Simulation summary

With HISS, we obtain for interstitial H in amorphous In-Ga-Zn-O with an In:Ga:Zn atomic ratio of 2:1:2 (N = 161 atoms, sample 7, EF − E_CBM = 0, with respect to ½H2) (remark: a learned potential made the glass; the activation energy is too high, to judge by measurements) a lowest formation energy plus long-range migration barrier (charge +1) of 0.44 eV.